Calculated properties

At the r²SCAN level, SrMgCu2Zn (Imm2, No. 44) shows an absorption of a small sphere in water (400 to 700 nm) of 29 μm²/μm³ and an absorption of a small sphere in water (700 to 1350 nm) of 3.3 μm²/μm³.
At the r²SCAN level, Ca2Mg2In2N (I41/amd, No. 141) shows an absorption of a small sphere in water (400 to 700 nm) of 14 μm²/μm³ and an absorption of a small sphere in water (700 to 1350 nm) of 3.5 μm²/μm³.
At the r²SCAN level, B2 NiBe shows an absorption of a small sphere in water (400 to 700 nm) of 20 μm²/μm³ and an absorption of a small sphere in water (700 to 1350 nm) of 6.0 μm²/μm³.
At the r²SCAN level, Mg2AgGa9 (P4/mmm, No. 123) shows an absorption of a small sphere in water (400 to 700 nm) of 4.4 μm²/μm³ and an absorption of a small sphere in water (700 to 1350 nm) of 0.85 μm²/μm³.
At the r²SCAN level, Z-phase CrNbN shows an absorption of a small sphere in water (400 to 700 nm) of 9.4 μm²/μm³ and an absorption of a small sphere in water (700 to 1350 nm) of 5.3 μm²/μm³.
According to r²SCAN, Ti2W (P-3m1, No. 164) has an absorption of a small sphere in water (400 to 700 nm) of 15 μm²/μm³ and an absorption of a small sphere in water (700 to 1350 nm) of 4.2 μm²/μm³.
According to r²SCAN, CaRh3GeSi (P-6m2, No. 187) has an absorption of a small sphere in water (400 to 700 nm) of 23 μm²/μm³ and an absorption of a small sphere in water (700 to 1350 nm) of 3.6 μm²/μm³.
At the r²SCAN level, Y2Rh3Ga (R-3m, No. 166) shows an absorption of a small sphere in water (400 to 700 nm) of 14 μm²/μm³ and an absorption of a small sphere in water (700 to 1350 nm) of 3.9 μm²/μm³.